DFT results

orthorhombic InIr3CoFe3 [Pmmm]
functional: r2SCAN
remark: doubtful: it includes the strain energy of another functional's geometry
mixing enthalpy with respect to Pmmm Fe3Ir4In and Pmmm Fe3Co4In: -4.339 meV atom⁻¹